Co2LiO4 in No. 10, -0.75% uniaxial strain along [010] by PBE (remark: doubtful) → density of electronic states g(E) within roughly 0.2 eV on either side of the Fermi level 0.553 states/eV per atom, energy relative to the unstrained structure 0.456 meV/atom